Calculated properties

* Ba2CoPtN (space group P4/mmm), at 2 GPa: HSE06 density of states within about 0.4 eV of the Fermi energy 0.087 states/eV per atom, largest local spin magnetic moment μ_spin 1.729 μB